compound  method  remark  0 K thermochemical limit for the reaction [eV]
the gas-phase dissociative electron attachment e⁻ + CrO2Cl → CrO2 + Cl⁻  PBE0-D3(BJ)//ωB97X-D3(BJ)  not checked against measurements; the double hybrid and the other functionals disagree  0.01